First-principles data

compound & space group & system & functional & result \\
\hline
lutetium copper oxide LuCuO2 & R-3m & electrons & HSE06 with spin–orbit coupling & Seebeck coefficient S at T = 600 K and doping concentration 1e+18 cm⁻³ -638 μV K⁻¹; Seebeck coefficient S at T = 600 K and doping concentration 1e+19 cm⁻³ -442 μV K⁻¹; Seebeck coefficient S at T = 600 K and doping concentration 1e+20 cm⁻³ -258 μV K⁻¹; Seebeck coefficient S at T = 600 K and doping concentration 1e+21 cm⁻³ -108 μV K⁻¹ \\
Sr2SiO4 & Fddd & - & r²SCAN & one-dimensional r.m.s. amplitude of vibration of strontium atoms at 298 K 0.095 Å; one-dimensional r.m.s. amplitude of vibration of silicon atoms at 298 K 0.082 Å; one-dimensional r.m.s. amplitude of vibration of oxygen atoms at 298 K 0.106 Å \\
magnesium vanadium oxide MgV2O5 & Cmcm & - & r2SCAN+U & rms displacement of Mg along the a axis at 298 K 0.077 Å; rms vibrational amplitude of Mg in the b direction at 298 K 0.082 Å; u_rms of Mg along c at 298 K 0.097 Å; rms displacement of V along the a axis at 298 K 0.070 Å; rms vibrational amplitude of V in the b direction at 298 K 0.077 Å; u_rms of V along c at 298 K 0.062 Å \\
Na(C2H5O2N)(NO3) & Cc & - & r²SCAN & maximum polar-mode LO frequency ω_LO 3428 cm⁻¹ \\